compound & space group & system & functional & remark & E_form [eV] \\
\hline
Ba4Ga2O & P21/m & neutral Ga interstitial, 28-atom cell, from the pure elements & r²SCAN+SOC & doubtful: it includes the strain energy of another functional's geometry & -1.11 \\
HfTiNbSi6 & Cm & neutral Si vacancy (next to 1 Nb, 5 Si and 4 Ti), 36-atom cell, from the pure elements & r²SCAN-L & doubtful: it includes the strain energy of another functional's geometry & 1.69 \\
trigonal Zn5MgS5Se & No. 156 & neutral selenium-on-sulfur antisite (Se_S) (site 5 of 5), 48 atoms per supercell, pure elements as reference & LDA & doubtful: it includes the strain energy of another functional's geometry & 0.37 \\
tetragonal Ag2KSbSe4 & No. 121 & neutral silver vacancy defect (Vac_Ag), 32 atoms per supercell, pure elements as reference & HSE06 & doubtful: it includes the strain energy of another functional's geometry & 0.97 \\
TiMo3Se8 & P-6m2 & neutral H interstitial, 36-atom cell, from the pure elements & rVV10 & - & -0.04 \\
rhombohedral barium strontium chromium oxide (Ba2SrCr2O8) & No. 160 & neutral oxygen vacancy defect (Vac_O) (site 4 of 4), 26 atoms per supercell, pure elements as reference & r2SCAN & - & 4.10 \\
trigonal intermetallic Ag3In4Sn & No. 156 & neutral tin-on-silver antisite (Sn_Ag) (site 1 of 3), 32 atoms per supercell, pure elements as reference & BLYP & doubtful: it includes the strain energy of another functional's geometry & 0.72 \\
tetragonal palladium tin silicide (Pd5SnSi) & No. 123 & neutral palladium vacancy defect (Vac_Pd) (12-fold site), 28 atoms per supercell, pure elements as reference & r2SCAN & - & 1.18 \\
VCuAl & I4mm & neutral H interstitial, 27-atom cell, from the pure elements & PET-OMat-S (machine-learned potential) & - & -0.09 \\
triclinic Ga2RaSiSe6 & No. 1 & neutral copper interstitial (Cu_i), 30 atoms per supercell, pure elements as reference & HSE06 & doubtful: it includes the strain energy of another functional's geometry & 2.14 \\
hexagonal hafnium zirconium niobium nitride (Hf3ZrNb2N6) & No. 187 & neutral niobium-on-hafnium antisite (Nb_Hf) (site 2 of 2), 48 atoms per supercell, pure elements as reference & PBEsol & - & 1.20 \\
tetragonal Sr5Si2As & No. 140 & neutral arsenic self-interstitial (As_i), 32 atoms per supercell, pure elements as reference & LDA & doubtful: it includes the strain energy of another functional's geometry & -1.15 \\
orthorhombic Ga7AsSb6 & No. 44 & neutral antimony-on-gallium antisite (Sb_Ga) (site 2 of 4), 28 atoms per supercell, pure elements as reference & PBEsol & - & 1.72 \\
orthorhombic intermetallic Ti2NbAl3 & No. 65 & neutral titanium-on-niobium antisite (Ti_Nb), 36 atoms per supercell, pure elements as reference & PBEsol & - & -0.15 \\
GaBP2 & Pmc21 & neutral B-on-Ga antisite, 32-atom cell, from the pure elements & MS1 & doubtful: it includes the strain energy of another functional's geometry & 0.30 \\
monoclinic C3Se2Cl4 & No. 11 & neutral chlorine-on-selenium antisite (Cl_Se), 36 atoms per supercell, pure elements as reference & r²SCAN+D3(BJ)-ATM & - & 0.78 \\